According to ωB97M(2)//PBE0-D3(BJ), the gas-phase reaction AlBr2I → AlBrI + Br (remark: not checked against measurements) has a reaction enthalpy Δ_rH at T = 298 K of 404.4 kJ/mol.
At the DFT (r2SCAN) level, monoclinic (P21/c) HfO2 with Er on 6.25% of the cation sites and compensating vacancies on 1.56% of the O sites (clamped to the polar phase's (001) plane at 0% biaxial strain, in its own lowest orientation, one quasi-random Hf30Er2O63 cell) (remark: not checked against measurements) shows a shortest pseudocubic lattice parameter of 5.044 Å, a middle pseudocubic lattice parameter of 5.260 Å and a long-axis lattice parameter of the pseudocubic cell of 5.304 Å.